{"formula": "amorphous InGaZnO4 with 6.9 OH per nm²", "case": "surface O atom (bonded to Cl of the adsorbate; accepting an H bond from O; 1.5 Å above the adsorbate-free surface's top heavy atom) beside reacted ClF3 (split into ClF2O (with O from the slab, on In) and F (on In)), coverage 0.86 per nm²", "xc": "r2SCAN ΔSCF on r2SCAN+rVV10 geometries", "remark": "its lab check passed, but had no case like this; one small patch, and a learned potential made the glass; the surface is metastable, as it has a lower form; other products may be lower", "initial-state component of the O 1s binding energy shift with respect to the substrate line [eV]": 1.70}
{"formula": "SiO₂(101) (α-cristobalite, single SiOH: 4.9 nm⁻²)", "case": "surface O atom (bonded to H, and to F of the adsorbate; accepting an H bond from O, donating an H bond to O; 1.0 Å above the adsorbate-free surface's top heavy atom) beside reacted F2 (split into F (on Si) and FHO (with OH from the slab, with no bond to the surface)), coverage 0.61 per nm²", "xc": "r2SCAN ΔSCF on r2SCAN+rVV10 geometries", "remark": "its lab check passed, but had no case like this; other products may be lower", "initial-state component of the O 1s binding energy shift with respect to the substrate line [eV]": 2.09}
{"formula": "Si₄O₅N₂/Si(001)", "case": "O atom (bonded to 2 Si at 1.63 to 1.65 Å with an angle of 120°; 5.2 Å from the defect's centre; 1.9 Å into the Si from the interface) at interstitial H (charge 0; spin moment 1 μB; 0.4 Å into the Si from the interface) in a stack", "xc": "PBEsol ΔSCF on HSE06 geometries", "remark": "atoms' shifts narrowly missed their lab check; one small model of the interface", "ΔEB^initial(O 1s) vs. the same atom without the defect [eV]": 0.01, "screening part of the defect-induced O 1s core-level shift (same atom, with vs. without the defect) [eV]": 0.00}
{"formula": "all-amorphous HfO₂-on-SiO₂ stack", "case": "O atom (bonded to 3 Hf at 2.04 to 2.09 Å; 2.2 Å from the defect's centre; 5.2 Å into the amorphous HfO2 from the interface) at an O vacancy (charge +1; spin moment 1 μB; 5.5 Å into the amorphous HfO2 from the interface) in a stack", "xc": "PBEsol ΔSCF on HSE06 geometries", "remark": "atoms' shifts narrowly missed their lab check; one small model of the interface", "ΔEB^initial(O 1s) vs. the same atom without the defect [eV]": 0.42, "screening part of the defect-induced O 1s core-level shift (same atom, with vs. without the defect) [eV]": -0.12}
{"formula": "(0001)-oriented hexagonal La₂O₃ with a hydroxylated surface carrying 10.0 OH sites per nm²", "case": "surface O atom (bonded to 3 La, and to Mo of the adsorbate; 0.7 Å below the adsorbate-free surface's top heavy atom) beside the adsorbed product of the step O-H* + MoO2Cl2 → O-MoO2Cl* + HCl, coverage 0.83 per nm²", "xc": "r2SCAN ΔSCF on r2SCAN+rVV10 geometries", "remark": "its lab check passed, but had no case like this; one of several forms of this termination; the surface is metastable, as it has a lower form; the substrate's O line converged slowly; the product may have lower forms", "initial-state component of the O 1s binding energy shift with respect to the substrate line [eV]": 1.82}
{"formula": "SiO2 on the polar faces of 4H-SiC", "case": "O atom (bonded to 2 Si at 1.62 Å with an angle of 166°; 2.3 Å from the defect's centre; 1.8 Å into the amorphous SiO2 from the interface at the C face (000-1) of 4H-SiC) at interstitial H (charge 0; spin moment 1 μB; 0.3 Å into the amorphous SiO2 from the interface at the C face (000-1) of 4H-SiC) in a stack", "xc": "PBEsol ΔSCF on HSE06 geometries", "remark": "atoms' shifts narrowly missed their lab check; one small model of the interface", "initial-state O 1s CLS vs. the mean line of the defect-free a-SiO₂ interior [eV]": 0.28, "final-state term in ΔEB(O 1s), taking the interior mean of the defect-free amorphous SiO₂ as zero [eV]": -0.63}
{"formula": "SiO₂/strained-Si₀.₅Ge₀.₅(001) (in-plane lattice constant of Si)", "case": "O atom (bonded to 2 Si at 1.61 to 1.67 Å with an angle of 134°; 3.0 Å from the defect's centre; 1.4 Å into the amorphous SiO2 from the interface) at a Si dangling bond (backed by two Si and one Ge, a centre of the Pb family) with B in place of the Si (charge -1; spin moment 1 μB; 1.1 Å into the Si0.5Ge0.5 from the interface) in a stack", "xc": "PBEsol ΔSCF on HSE06 geometries", "remark": "atoms' shifts narrowly missed their lab check; one small model of the interface; the alloy is an ordered stand-in", "initial-state O 1s CLS vs. the mean line of the defect-free a-SiO₂ interior [eV]": -0.45, "final-state term in ΔEB(O 1s), taking the interior mean of the defect-free amorphous SiO₂ as zero [eV]": -0.88}
{"formula": "diamond cubic silicon", "case": "defect pair of an interstitial O atom and substitutional Te, charge 0, atom: O with 2 Si at 1.60 to 1.63 Å, part of the defect", "xc": "r2SCAN ΔSCF", "remark": "such values missed their lab check; one k-point can split like atoms by about 0.3 eV", "initial-state component of the O 1s XPS chemical shift, referenced to the oxygen interstitial in the 0 charge state [eV]": 0.43}
{"formula": "all-amorphous Al₂O₃-on-InGaZnO₄ stack", "case": "O atom (bonded to 1 H at 0.97 Å, 1 Al at 1.94 Å, 1 Cu at 2.09 Å and 1 Ga at 2.10 Å; bonded to the added H and Cu; 0.7 Å into the amorphous InGaZnO4 from the interface) at Cu on Ga's site with added H (charge 0; spin moment 1 μB; 1.6 Å into the amorphous InGaZnO4 from the interface) in a stack", "xc": "PBEsol ΔSCF on HSE06 geometries", "remark": "atoms' shifts narrowly missed their lab check; one small model of the interface", "initial-state O 1s CLS vs. the mean line of the defect-free a-InGaZnO₄ interior [eV]": 0.11, "final-state term in ΔEB(O 1s), taking the interior mean of the defect-free amorphous InGaZnO₄ as zero [eV]": 1.10}
{"formula": "bare TiN(100)", "case": "O atom (bonded to H and C; donating an H bond to N) of intact adsorbed acetic acid, coverage 0.86 per nm²", "xc": "r2SCAN ΔSCF on r2SCAN+rVV10 geometries", "remark": "not checked against measurements", "initial-state part of the O 1s shift (relative to O bonded to H and C in gaseous AcOH, after adding the adsorbate-free surface's work function) [eV]": -0.31}
{"formula": "all-amorphous HfO₂-on-Al₂O₃ stack", "case": "O atom (bonded to 1 Al at 1.81 Å and 4 Hf at 2.06 to 2.71 Å; 2.3 Å from the defect's centre; 0.5 Å into the amorphous HfO2 from the interface) at an O vacancy (charge -1; spin moment 1 μB; 1.7 Å into the amorphous HfO2 from the interface) in a stack", "xc": "PBEsol ΔSCF on HSE06 geometries", "remark": "atoms' shifts narrowly missed their lab check; one small model of the interface; includes a wider rearrangement of the stack", "initial-state O 1s CLS vs. the mean line of the defect-free a-HfO₂ interior [eV]": 0.30, "final-state term in ΔEB(O 1s), taking the interior mean of the defect-free amorphous HfO₂ as zero [eV]": 0.06}
{"formula": "structural model 2 of SiO₂ on (001)-oriented Si", "case": "O atom (bonded to 2 Si at 1.62 to 1.64 Å with an angle of 145°; 3.4 Å from the defect's centre; 1.4 Å into the amorphous SiO2 from the interface) at a Si dangling bond (backed by three Si, a model of the Pb1 centre) (charge 0; spin moment 1 μB; 1.1 Å into the Si from the interface) in a stack", "xc": "PBEsol ΔSCF on HSE06 geometries", "remark": "atoms' shifts narrowly missed their lab check; one small model of the interface", "ΔEB^initial(O 1s) vs. the same atom without the defect [eV]": -0.03, "screening part of the defect-induced O 1s core-level shift (same atom, with vs. without the defect) [eV]": -0.02}
{"formula": "F-terminated amorphous Al₂O₃ (7.2 F nm⁻²)", "case": "surface O atom (bonded to Al, and to W of the adsorbate; level with the adsorbate-free surface's top heavy atom) beside intact adsorbed WF6, coverage 0.90 per nm²", "xc": "r2SCAN ΔSCF on r2SCAN+rVV10 geometries", "remark": "its lab check passed, but had no case like this; one small patch, and a learned potential made the glass; the surface is metastable, as it has a lower form; a bond of the surface opens", "initial-state component of the O 1s binding energy shift with respect to the substrate line [eV]": 1.63}
{"formula": "HfO2/SiO2 on Si(001) (model 2)", "case": "O atom (bonded to 2 Si at 1.63 to 1.67 Å with an angle of 130°; 3.3 Å from the defect's centre; 1.1 Å into the amorphous SiO2 from the Si/SiO2 interface at the channel's lower face) at a Si dangling bond (backed by three Si) (charge 0; spin moment 1 μB; 0.6 Å into the Si from the Si/SiO2 interface at the channel's lower face) in a stack", "xc": "PBEsol ΔSCF on HSE06 geometries", "remark": "atoms' shifts narrowly missed their lab check; one small model of the interface", "initial-state part of the O 1s shift (relative to the mean line inside the amorphous SiO2 on the channel's upper face without the defect) [eV]": -0.24, "final-state (screening) part of the O 1s shift (relative to the mean line inside the amorphous SiO2 on the channel's upper face without the defect) [eV]": -0.77}
{"formula": "amorphous HfO₂ bearing 6.7 OH groups per square nanometer", "case": "O atom (bonded to H and O, and to Hf of the surface; donating an H bond to O) of intact adsorbed H2O2, coverage 0.84 per nm²", "xc": "r2SCAN ΔSCF on r2SCAN+rVV10 geometries", "remark": "its lab check passed, but had no case like this; one small patch, and a learned potential made the glass", "initial-state component of the O 1s binding energy shift with respect to the substrate line [eV]": 2.65}
{"formula": "bare AlN(10-10)", "case": "O atom (bonded to Mo) of intact adsorbed MoO2Cl2, coverage 1.08 per nm²", "xc": "r2SCAN ΔSCF on r2SCAN+rVV10 geometries", "remark": "not checked against measurements; partly dissociated, with a bond stretched by over 18%; at best metastable, as a reacted form is lower", "O 1s initial-state shift vs. Mo-bound O in MoO₂Cl₂(g) [eV]": -0.43}
{"formula": "bare (101̄0) facet of hexagonal wurtzite ZnO", "case": "O atom (in ClMoO2; bonded to Mo, and to Zn of the surface) of the adsorbed product of the step MoO2Cl2 → MoO2Cl* + Cl*, coverage 0.75 per nm²", "xc": "r2SCAN ΔSCF on r2SCAN+rVV10 geometries", "remark": "not checked against measurements; the product may have lower forms", "O 1s initial-state shift vs. Mo-bound O in MoO₂Cl₂(g) [eV]": -0.58}
{"formula": "all-amorphous HfO₂-on-In₃GaZn₂O₈ stack", "case": "O atom (bonded to 1 H at 0.99 Å, 1 Ga at 2.08 Å, 1 In at 2.27 Å and 1 Hf at 2.33 Å; bonded to the added H; 2.0 Å into the amorphous In3GaZn2O8 from the interface) at N on O's site with added H (charge +3; spin moment 1 μB; 1.8 Å into the amorphous In3GaZn2O8 from the interface) in a stack", "xc": "PBEsol ΔSCF on HSE06 geometries", "remark": "atoms' shifts narrowly missed their lab check; one small model of the interface; includes a wider rearrangement of the stack; atoms move off their sites; a lower structure may be missing", "initial-state O 1s CLS vs. the mean line of the defect-free a-In₃GaZn₂O₈ interior [eV]": 1.34, "final-state term in ΔEB(O 1s), taking the interior mean of the defect-free amorphous In₃GaZn₂O₈ as zero [eV]": 0.49}
{"formula": "amorphous Al2O3 on amorphous InGaZn4O7", "case": "O atom (bonded to 2 Al at 1.78 to 1.81 Å and 1 Zn at 2.20 Å; 4.1 Å from the defect's centre; 0.6 Å into the amorphous Al2O3 from the interface) at an O vacancy with 2 N in place of 2 O beside it (charge +3; spin moment 1 μB; 1.3 Å into the amorphous Al2O3 from the interface) in a stack", "xc": "PBEsol ΔSCF on HSE06 geometries", "remark": "atoms' shifts narrowly missed their lab check; one small model of the interface; includes a wider rearrangement of the stack; atoms move off their sites; includes this model's interface dipole", "initial-state O 1s CLS vs. the mean line of the defect-free a-InGaZn₄O₇ interior [eV]": 0.05, "final-state term in ΔEB(O 1s), taking the interior mean of the defect-free amorphous InGaZn₄O₇ as zero [eV]": 0.78}
{"formula": "bare GaAs(110)", "case": "O atom (bonded to Mo, and to Ga of the surface; one of 2 alike) of intact adsorbed MoO2Cl2, coverage 0.74 per nm²", "xc": "r2SCAN ΔSCF on r2SCAN+rVV10 geometries", "remark": "not checked against measurements", "O 1s initial-state shift vs. Mo-bound O in MoO₂Cl₂(g) [eV]": 0.25}
{"formula": "pristine monoclinic ZrO₂(1̄11)", "case": "O atom (in HO2; bonded to H and O, and to Zr of the surface) of reacted H2O2 (split into HO2 (on Zr) and H (on O)), coverage 0.75 per nm²", "xc": "r2SCAN ΔSCF on r2SCAN+rVV10 geometries", "remark": "not checked against measurements; other products may be lower", "initial-state part of the O 1s shift (relative to O bonded to H and O in gaseous H2O2) [eV]": 0.67}
{"formula": "clean Ru(0001) surface", "case": "O atom (bonded to C and Si) of intact adsorbed Si(OEt)4, coverage 0.99 per nm²", "xc": "r2SCAN ΔSCF on r2SCAN+rVV10 geometries", "remark": "not checked against measurements", "initial-state part of the O 1s shift (relative to O bonded to C and Si in gaseous Si(OEt)4, after adding the adsorbate-free surface's work function) [eV]": 2.67}
{"formula": "Al₂O₃ film on the Al₀.₂₅Ga₀.₇₅N(0001) substrate", "case": "O atom (bonded to 3 Al at 1.85 to 1.90 Å; 2.4 Å from the defect's centre; 1.3 Å into the amorphous Al2O3 from the interface at the N face (000-1) of Al0.25Ga0.75N) at an O vacancy (charge +1; spin moment 1 μB; 3.2 Å into the amorphous Al2O3 from the interface at the N face (000-1) of Al0.25Ga0.75N) in a stack", "xc": "PBEsol ΔSCF on HSE06 geometries", "remark": "atoms' shifts narrowly missed their lab check; one small model of the interface; the glass has partly ordered", "ΔEB^initial(O 1s) vs. the same atom without the defect [eV]": 0.64, "screening part of the defect-induced O 1s core-level shift (same atom, with vs. without the defect) [eV]": -0.14}
{"formula": "bare β-Si₃N₄ (0001) surface", "case": "O atom (in O2; bonded to O, and to Si of the surface) of reacted O3 (split into O (on Si) and O2 (on N and Si)), coverage 0.67 per nm²", "xc": "r2SCAN ΔSCF on r2SCAN+rVV10 geometries", "remark": "not checked against measurements; the surface is metastable, as it has a lower form; other products may be lower", "initial-state part of the O 1s shift (relative to O bonded to 2 O in gaseous O3) [eV]": -7.01}